{"formula": "rhombohedral HgIn(01-12)/cubic Rb2S(111) junction", "xc": "r2SCAN+rVV10", "remark": "this method failed a lab check: work of separation", "work of separation [J/m²]": 0.447}
{"formula": "cubic LaPt2(100)/cubic HfN(100) junction", "xc": "r2SCAN+rVV10", "work of separation [J/m²]": 2.18, "shortest distance across [Å]": 2.25, "contact potential [eV]": 1.87}